Calculated properties

compound & system & theory & spin density integrated over the atom's Voronoi cell [electrons] & l = 0 projected spin population in the atom's PAW sphere [electrons] & l = 1 component of the spin population in the atom's PAW sphere [electrons] \\
\hline
diamond cubic Si & interstitial hydrogen atom paired with substitutional carbon, charge 0, spin 1/2, about C3v symmetry, nucleus: Si with 4 Si at 2.35 to 2.37 Å, 3.86 Å from the atom with the most spin, mean of 6 alike & HSE & 0.006 & 0.001 & 0.002 \\